* CsCl-type AuY: GGA-PBEsol density of states within about 0.2 eV of the Fermi energy 0.611 states/eV per atom, average band velocity magnitude at EF 6.054 10⁵ m/s
* C2N2Ti3W in R-3m: GGA-PBEsol density of states within about 0.2 eV of the Fermi energy 0.397 states/eV per atom
* Au3Cu7 in C2/m, +2.4% uniaxial strain parallel to [100]: LDA (VWN) density of states within about 0.2 eV of the Fermi energy 0.288 states/eV per atom
* Cu2LaNaSb2 in P-3m1: PBEsol+D3(BJ) density of states within about 0.2 eV of the Fermi energy 0.141 states/eV per atom
* NiAs-type TeTi in P63/mmc: GGA-PBEsol density of states within about 0.2 eV of the Fermi energy 0.633 states/eV per atom, average band velocity magnitude at EF 2.100 10⁵ m/s
* Al8Ir in I4/mmm, ε_biax = -2.25% in the (110) plane: LDA density of states within about 0.2 eV of the Fermi energy 0.423 states/eV per atom
* FN2Rb2 in C2/m, sheared by +2.4% between the [001] and [010] axes: SG4 density of states within about 0.2 eV of the Fermi energy 0.497 states/eV per atom
* LiPt2 in Fd-3m: LDA density of states within about 0.2 eV of the Fermi energy 0.376 states/eV per atom
* Co2Fe3Pd2 in Cm, at the lattice parameters of Mn2Fe3Co2: GGA-PBEsol density of states within about 0.2 eV of the Fermi energy 1.131 states/eV per atom, spin polarization ratio near the Fermi energy -22.87 %, largest local magnetic moment (spin contribution) 2.486 Bohr magnetons
* Al3Fe2RhTa3 in P-62m: r²SCAN (remark: doubtful: the average over energy may be far from the value at the Fermi level itself, and can even change the other way) density of states within about 0.2 eV of the Fermi energy 0.536 states/eV per atom
* As2Cs3In3 in R-3m: LDA density of states within about 0.2 eV of the Fermi energy 1.175 states/eV per atom
* CNNbY in P-6m2: GGA-PBEsol density of states within about 0.2 eV of the Fermi energy 0.426 states/eV per atom
* Ag7Cu3 in C2/m, at 12 GPa: HSE density of states within about 0.2 eV of the Fermi energy 0.216 states/eV per atom
* AgSbSn in P3m1, +1% biaxial strain parallel to (0001), zero out-of-plane strain: HSE12s density of states within about 0.2 eV of the Fermi energy 0.363 states/eV per atom, average band velocity magnitude at EF 8.775 10⁵ m/s
* RuPd3Ge2Si2 in P4mm, +1.5% biaxial strain in the (001) plane, other dimensions held: r²SCAN density of states within about 0.2 eV of the Fermi energy 0.188 states/eV per atom, spin polarization ratio near the Fermi energy 14.55 %, largest local magnetic moment (spin contribution) 0.622 Bohr magnetons, strain energy 6.640 meV/atom, average in-plane normal stress (+ tensile, − compressive) 4.824 GPa
* FeNiPd2 in P4/mmm, +2% biaxial strain parallel to (001), zero out-of-plane strain: LDA density of states within about 0.2 eV of the Fermi energy 0.888 states/eV per atom, average band velocity magnitude at EF 2.661 10⁵ m/s, spin polarization ratio near the Fermi energy -65.40 %, largest local magnetic moment (spin contribution) 3.055 Bohr magnetons, MCA energy (positive for easy-axis anisotropy) -0.055 meV/atom, magnetocrystalline anisotropy energy density (positive for an easy axis) -0.650 MJ/m³
* In4SbSe3 in I4/mmm, +1% biaxial strain in the (001) plane, other dimensions held: MS-PBEl density of states within about 0.2 eV of the Fermi energy 0.366 states/eV per atom
* CdCeZn in P63/mmc, at the lattice parameters of CeZnIn: GGA-PBEsol density of states within about 0.2 eV of the Fermi energy 2.544 states/eV per atom, spin polarization ratio near the Fermi energy 65.64 %, largest local magnetic moment (spin contribution) 0.821 Bohr magnetons
* Ni4In3 in I4/mmm: SOGGA11 (remark: doubtful) density of states within about 0.2 eV of the Fermi energy 0.877 states/eV per atom
* B2InN5Sc2 in R3m, external pressure of 1.5 GPa: r²SCAN density of states within about 0.2 eV of the Fermi energy 0.366 states/eV per atom
* FeHfPd6 in P4/mmm, ε_biax = -1.6% in the (001) plane: LDA density of states within about 0.2 eV of the Fermi energy 0.539 states/eV per atom, spin polarization ratio near the Fermi energy -26.32 %, largest local magnetic moment (spin contribution) 3.310 Bohr magnetons, MCA energy (positive for easy-axis anisotropy) 0.012 meV/atom, magnetocrystalline anisotropy energy density (positive for an easy axis) 0.141 MJ/m³, orbital moment of the most magnetic element 0.085 Bohr magnetons
* O6TiW2 in P-6m2: GGA-PBEsol density of states within about 0.2 eV of the Fermi energy 0.201 states/eV per atom
* bcc Sb: SCAN density of states within about 0.2 eV of the Fermi energy 0.587 states/eV per atom, average band velocity magnitude at EF 14.90 10⁵ m/s
* Pt4Ru5 in I4/mmm, +3% uniaxial strain parallel to [110]: LDA density of states within about 0.2 eV of the Fermi energy 0.912 states/eV per atom
* GeSiTi in Fdd2, ε = +3% along [100], all other strain components zero: GGA-PBEsol density of states within about 0.2 eV of the Fermi energy 0.360 states/eV per atom, uniaxial stress σ (positive in tension) 7.686 GPa
* AlCrO2Zr6 in Amm2, external pressure of 4 GPa: HSE density of states within about 0.2 eV of the Fermi energy 0.504 states/eV per atom
* RhCo2Ni2Al5 in P4/mmm: LAK density of states within about 0.2 eV of the Fermi energy 0.470 states/eV per atom
* CaCoPt2Ga4 in R-3m: MS-B86bl density of states within about 0.2 eV of the Fermi energy 0.362 states/eV per atom, spin polarization ratio near the Fermi energy -9.12 %, largest local magnetic moment (spin contribution) 1.285 Bohr magnetons
* C2Si3 in Imma: TM (remark: doubtful) density of states within about 0.2 eV of the Fermi energy 0.184 states/eV per atom
* W2TiTe6 in P-6m2: r2SCAN+rVV10 density of states within about 0.2 eV of the Fermi energy 0.171 states/eV per atom
* Ga4ScTa2 in I4/mmm, ε_biax = -0.75% in the (001) plane: mBEEF density of states within about 0.2 eV of the Fermi energy 0.363 states/eV per atom
* CoMoRu2 in Pmm2: HSE density of states within about 0.2 eV of the Fermi energy 0.496 states/eV per atom